Relaxed structures from a DFT study of the C40 VSi2(0001) / 7 atomic planes of Ta-terminated rock-salt TaN(111) / C40 VSi2(0001) junction

They can include metastable forms and reference structures, such as a clean host or a free molecule. Learned potentials proposed many of the starting structures, and made any amorphous part.

One of the parted halves (30 Si and 15 V atoms), relaxed in r2SCAN with the first 18 atoms held:
45
Lattice="7.9723 0 0 -3.9861 6.9042 0 0 0 43" pbc="T T F"
Si 4.633 1.12 6.5
Si -0.647 1.181 6.5
V 1.993 1.151 6.5
Si 0.647 3.422 6.5
V -1.993 3.452 6.5
Si 3.339 3.482 6.5
Si 4.633 5.723 6.5
Si -0.647 5.784 6.5
V 1.993 5.754 6.5
Si 3.339 1.12 8.598
Si 0.647 1.181 8.598
V 5.979 1.151 8.598
Si -0.647 3.422 8.598
V 1.993 3.452 8.598
Si 4.633 3.482 8.598
Si 3.339 5.723 8.598
V -1.993 5.754 8.598
Si 0.647 5.784 8.598
V -0.001 0.001 10.694
Si 5.282 0.009 10.693
Si -1.297 2.294 10.693
Si 1.296 2.31 10.693
V 3.986 2.302 10.695
V -0.001 4.604 10.695
Si 2.688 4.596 10.693
Si 5.282 4.611 10.692
Si -1.298 6.898 10.693
Si 4.626 1.118 12.81
Si -0.638 1.188 12.809
V 1.994 1.154 12.768
Si 0.64 3.419 12.81
V -1.992 3.456 12.765
Si 3.348 3.489 12.809
Si 4.626 5.72 12.807
Si -0.638 5.79 12.81
V 1.993 5.754 12.767
V 5.981 1.149 14.81
V 1.995 3.451 14.808
V -1.995 5.758 14.807
Si 0.715 1.12 14.948
Si 3.273 1.174 14.948
Si 4.702 3.417 14.945
Si -0.717 3.484 14.946
Si 0.716 5.732 14.948
Si 3.276 5.794 14.945

One of the parted halves (30 Si and 15 V atoms, net moment 11.1 μB), relaxed in r2SCAN with the first 18 atoms held:
45
Lattice="7.9723 0 0 -3.9861 6.9042 0 0 0 43" pbc="T T F"
Si 4.633 1.12 6.5
Si -0.647 1.181 6.5
V 1.993 1.151 6.5
Si 0.647 3.422 6.5
V -1.993 3.452 6.5
Si 3.339 3.482 6.5
Si 4.633 5.723 6.5
Si -0.647 5.784 6.5
V 1.993 5.754 6.5
Si 3.339 1.12 8.598
Si 0.647 1.181 8.598
V 5.979 1.151 8.598
Si -0.647 3.422 8.598
V 1.993 3.452 8.598
Si 4.633 3.482 8.598
Si 3.339 5.723 8.598
V -1.993 5.754 8.598
Si 0.647 5.784 8.598
V -0.001 0 10.695
Si 5.28 0.005 10.697
Si -1.296 2.297 10.697
Si 1.294 2.306 10.697
V 3.986 2.302 10.695
V -0.001 4.603 10.695
Si 2.691 4.599 10.697
Si 5.28 4.608 10.697
Si -1.296 6.9 10.697
Si 4.626 1.122 12.805
Si -0.642 1.18 12.805
V 1.992 1.151 12.78
Si 0.639 3.424 12.805
Si 3.344 3.481 12.805
V 5.978 3.452 12.78
Si 4.626 5.725 12.805
Si -0.642 5.783 12.805
V 1.992 5.753 12.78
Si 0.702 1.139 14.936
Si 3.282 1.164 14.937
V 5.978 1.151 14.856
Si 4.689 3.44 14.937
Si -0.705 3.465 14.938
V 1.992 3.453 14.856
Si 0.701 5.741 14.936
V -1.994 5.755 14.856
Si 3.282 5.767 14.937

One of the parted halves (21 N, 30 Si, 28 Ta and 15 V atoms), relaxed in r2SCAN with the first 18 atoms held:
94
Lattice="7.9723 0 0 -3.9861 6.9042 0 0 0 43" pbc="T T F"
Si 1.556 0.719 33.764
Si 4.144 0.719 33.764
V 6.836 0.719 33.764
Si 0.157 3.02 33.764
V 2.85 3.02 33.764
Si 5.542 3.02 33.764
V -1.136 5.321 33.764
Si 1.556 5.321 33.764
Si 4.144 5.321 33.764
Si 3.497 1.839 35.862
V 0.857 1.869 35.862
Si 6.189 1.9 35.862
Si -0.489 4.141 35.862
Si 2.203 4.201 35.862
V 4.843 4.171 35.862
Si 3.497 6.442 35.862
Si -1.783 6.502 35.862
V 0.857 6.472 35.862
Ta -0.687 3.411 17.19
Ta 4.457 4.427 17.171
Ta 1.596 5.411 17.204
Ta -1.241 6.39 17.209
Ta -0.085 0.455 17.267
Ta 5.018 1.44 17.256
Ta 2.16 2.429 17.253
N 6.74 1.853 18.543
N 3.937 2.787 18.474
N 1.059 3.807 18.466
N -1.788 4.745 18.47
N 3.316 5.614 18.544
N 1.544 0.741 18.627
N 0.355 6.666 18.588
Ta 6.144 0.117 19.594
Ta 3.247 1.251 19.888
Ta 0.484 2.228 19.877
Ta 5.586 3.201 19.91
Ta 2.737 3.901 19.922
Ta -0.136 4.894 19.912
Ta -2.962 5.875 19.91
N -0.17 0.437 20.977
N 5.071 1.37 21.004
N 1.638 5.434 21.017
N -1.231 6.412 21.013
N -0.792 3.265 21.346
N 2.004 2.339 21.38
N 4.33 4.313 21.355
Ta 3.839 2.528 22.413
Ta 0.929 3.874 22.435
Ta 1.452 0.553 22.482
Ta 6.627 1.51 22.523
Ta -1.867 4.806 22.465
Ta 3.216 5.788 22.51
Ta 0.417 6.65 22.46
N 0.336 2.056 23.746
N 5.517 3.019 23.707
N 3.211 1.065 23.836
N 2.651 3.993 23.753
N -0.187 5.002 23.905
N -3.006 5.896 23.922
N 2.034 6.858 23.997
Ta 1.966 2.369 25.115
Ta 4.324 4.25 25.122
Ta 7.801 0.292 25.185
Ta 4.971 1.403 25.223
Ta -0.857 3.309 25.207
Ta -1.256 6.361 25.212
Ta 1.482 5.257 25.322
Si 1.478 0.786 27.331
Si 4.103 0.502 27.412
Si 5.464 3.009 27.352
Si 0.426 3.061 27.374
Si 4.052 5.416 27.357
V 6.709 0.711 27.506
V 2.924 3.098 27.453
V -1.108 5.192 27.493
Si 1.538 5.316 27.778
Si 3.5 1.803 29.509
V 0.855 1.855 29.538
Si 6.184 1.923 29.546
V 4.854 4.191 29.535
Si -1.801 6.504 29.527
Si -0.467 4.131 29.577
V 0.834 6.508 29.647
Si 3.489 6.459 29.573
Si 2.259 4.119 29.659
Si 2.208 1.84 31.653
Si -0.483 1.895 31.656
V 4.844 1.866 31.653
Si -1.787 4.142 31.655
V 0.855 4.167 31.677
Si 3.538 4.196 31.687
Si 2.21 6.443 31.684
V -3.128 6.473 31.666
Si -0.519 6.5 31.68

One of the parted halves (21 N, 30 Si, 28 Ta and 15 V atoms, net moment 5.9 μB), relaxed in r2SCAN with the first 18 atoms held:
94
Lattice="7.9723 0 0 -3.9861 6.9042 0 0 0 43" pbc="T T F"
Si 1.556 0.719 33.764
Si 4.144 0.719 33.764
V 6.836 0.719 33.764
Si 0.157 3.02 33.764
V 2.85 3.02 33.764
Si 5.542 3.02 33.764
V -1.136 5.321 33.764
Si 1.556 5.321 33.764
Si 4.144 5.321 33.764
Si 3.497 1.839 35.862
V 0.857 1.869 35.862
Si 6.189 1.9 35.862
Si -0.489 4.141 35.862
Si 2.203 4.201 35.862
V 4.843 4.171 35.862
Si 3.497 6.442 35.862
Si -1.783 6.502 35.862
V 0.857 6.472 35.862
Ta 2.163 2.432 17.249
Ta -0.685 3.415 17.186
Ta 4.459 4.43 17.169
Ta 1.598 5.415 17.199
Ta -1.239 6.393 17.205
Ta -0.082 0.458 17.263
Ta 5.02 1.443 17.251
N 6.742 1.855 18.539
N 3.939 2.789 18.474
N 1.061 3.81 18.462
N -1.787 4.748 18.467
N 3.319 5.617 18.541
N 1.547 0.745 18.624
N 0.357 6.669 18.584
Ta 6.144 0.12 19.59
Ta 3.249 1.253 19.885
Ta 0.485 2.232 19.876
Ta 5.589 3.202 19.908
Ta 2.736 3.902 19.92
Ta -0.133 4.894 19.908
Ta -2.96 5.876 19.909
N -0.168 0.438 20.974
N 5.073 1.372 21.001
N 1.639 5.436 21.013
N -1.227 6.414 21.01
N -0.79 3.269 21.346
N 2.006 2.34 21.377
N 4.332 4.314 21.351
Ta 3.842 2.529 22.409
Ta 0.932 3.874 22.435
Ta 1.453 0.556 22.478
Ta 6.629 1.512 22.52
Ta -1.866 4.809 22.464
Ta 3.217 5.79 22.506
Ta 0.42 6.651 22.457
N 0.338 2.059 23.744
N 5.518 3.021 23.705
N 3.213 1.068 23.832
N 2.653 3.994 23.751
N -0.185 5.003 23.902
N -3.005 5.899 23.919
N 2.037 6.861 23.995
Ta 1.968 2.37 25.113
Ta 4.326 4.252 25.119
Ta -0.169 0.292 25.184
Ta 4.973 1.405 25.22
Ta -0.855 3.31 25.205
Ta -1.253 6.362 25.209
Ta 1.484 5.258 25.317
Si 1.479 0.789 27.329
Si 5.465 3.011 27.349
Si 4.104 0.506 27.41
Si 0.426 3.062 27.372
V 2.924 3.101 27.449
Si 4.053 5.418 27.356
V 6.71 0.713 27.502
V -1.108 5.195 27.489
Si 1.54 5.32 27.773
Si 3.5 1.804 29.504
V 0.854 1.857 29.535
Si 6.182 1.924 29.541
V 4.854 4.193 29.532
Si -1.803 6.505 29.521
Si -0.467 4.132 29.572
V 0.832 6.509 29.644
Si 3.489 6.46 29.568
Si 2.258 4.122 29.654
Si 2.21 1.84 31.648
Si -1.785 4.142 31.65
Si -0.486 1.896 31.651
V 4.843 1.866 31.654
V 0.854 4.167 31.677
Si 3.536 4.196 31.682
Si 2.211 6.443 31.678
V -3.129 6.474 31.666
Si -0.522 6.501 31.675
